First-principles data

Within r2SCAN, the (11-22) Nb2FeCo3 surface (P63/mmc, no. 194) is found to have a workfunction of 4.29 eV. Within LDA, the (221) surface of NdPt3 (Pm-3m) is found to have a workfunction of 4.45 eV. Within r2SCAN, the (061) SrMnSi2 surface (Cmcm, no. 63) is found to have a workfunction of 3.55 eV. the (010) Th5Rh2 surface (C2/c, no. 15) was studied in r2SCAN, where its workfunction equals 3.24 eV. Within r2SCAN, the (031) surface of Zr2Ti3Ge4 (Pnma) is found to have a workfunction of 4.21 eV. the (011) CuAu II surface was studied in RPBE, where its workfunction equals 4.60 eV. The (21-31) surface of La3Rh2 (R-3) was studied in r2SCAN, where its workfunction equals 2.84 eV. the (10-17) CrTiN2 surface (R-3m, no. 166) was studied in r²SCAN+rVV10, where its workfunction equals 3.62 eV.